Simulation summary

r2SCAN+rVV10 gives Cs1 Mo2 Nb1 S6 (Pmm2) a magnetization M of 0.0 μB per atom.
PBE gives Fe3 Ni6 S4 Se4 (R3m) a magnetization M of 0.0 μB per atom.